Simulation summary

C16H22Br6F2N2Sn [P-1]
functional: SevenNet-l3i5+D3(BJ) (machine-learned potential)
bulk modulus B_0: 13 GPa

ordered Hg0.6Zn0.4S [R3m]
functional: PET-MAD-S 1.6 (machine-learned potential)
bulk modulus B_0: 61 GPa

IrPd [I41/amd]
functional: r2SCAN meta-GGA
bulk modulus B_0: 283 GPa

Cd2Zn2S3Se [P3m1]
functional: PET-MAD-S 1.6 (machine-learned potential)
bulk modulus B_0: 62 GPa

MnIrZn4 [Immm]
functional: DFT (PBEsol)
remark: not the ground state
bulk modulus B_0: 150 GPa

NiPt2Ta [I4/mmm]
functional: DFT (PBEsol)
bulk modulus B_0: 282 GPa

Zr5Al15La3O37 [Cc]
functional: DFT (PBEsol)
remark: doubtful: the cell isn't fully relaxed
bulk modulus B_0: 132 GPa

face-centered cubic argon
functional: r2SCAN+D3(BJ)
bulk modulus B_0: 3 GPa
experiment: bulk modulus 2.7 GPa (fcc)

AlPd3 [Pm-3m]
functional: DFT (PBEsol)
bulk modulus B_0: 192 GPa

Pd8LuLa3Cd4 [R-3m]
functional: PET-OMat-S (machine-learned potential)
bulk modulus B_0: 70 GPa

Al7NiRh2Ru4 [C2/m]
functional: DFT (PBEsol)
bulk modulus B_0: 212 GPa

Al2Co3Se6 [R3]
functional: MACE-MPA-0 (machine-learned potential)
bulk modulus B_0: 46 GPa

Ni9ZnAs2 [P4/mmm]
functional: r2SCAN meta-GGA
bulk modulus B_0: 203 GPa

MnV2Ti [Fm-3m]
functional: r2SCAN meta-GGA
remark: doubtful: a missing or small moment may come from starting with too little spin, or none
bulk modulus B_0: 193 GPa

ordered Na0.8Cs0.2H [R-3m]
functional: PET-MAD-S 1.6 (machine-learned potential)
bulk modulus B_0: 17 GPa

Ga2Sc2YN5 [R3m]
functional: PET-OMAD-S (machine-learned potential)
bulk modulus B_0: 194 GPa

ordered Zn0.5Hg0.5S0.25Se0.5Te0.25 [Amm2]
functional: MACE-MPA-0 (machine-learned potential)
bulk modulus B_0: 44 GPa

SnCr6P [Pm-3]
functional: SevenNet-l3i5 (machine-learned potential)
bulk modulus B_0: 268 GPa

InB3SbAs3 [P1]
functional: DFT (PBEsol)
bulk modulus B_0: 94 GPa

Cd4SSeTe2 [Cmmm]
functional: PET-OMAD-S (machine-learned potential)
bulk modulus B_0: 63 GPa

Ga6Se5S [P3m1]
functional: r2SCAN+D3(BJ)
bulk modulus B_0: 35 GPa

MgCaGe [P-62m]
functional: DFT-LDA
bulk modulus B_0: 55 GPa

AlSnO3 [P-31m]
functional: SevenNet-0 (machine-learned potential)
bulk modulus B_0: 98 GPa

Sn4Sc5 [C2/m]
functional: PET-MAD-S 1.6 (machine-learned potential)
bulk modulus B_0: 71 GPa

Ca2HfS4 [Pbam]
functional: PET-OMAD-S (machine-learned potential)
bulk modulus B_0: 60 GPa

tungsten diarsenide (WAs2) [Cmc21]
functional: PET-MAD-S 1.6 (machine-learned potential)
bulk modulus B_0: 150 GPa

In5Au3Ag3Sn [P3m1]
functional: PET-OMat-S (machine-learned potential)
bulk modulus B_0: 57 GPa

Zr3CdO [Cmcm], at the lattice parameters of MgZr3O
functional: r2SCAN meta-GGA
bulk modulus B_0: 120 GPa

GaAg2Ca3 [P4/mmm]
functional: PET-OMat-S (machine-learned potential)
bulk modulus B_0: 37 GPa

Al4Nb2Lu [I4/mmm]
functional: MACE-MPA-0 (machine-learned potential)
bulk modulus B_0: 123 GPa

CuRb5O2Te [P4/mmm]
functional: SevenNet-0 (machine-learned potential)
bulk modulus B_0: 21 GPa

Rb2TeCl4I2 [I4/m]
functional: r2SCAN meta-GGA
bulk modulus B_0: 10 GPa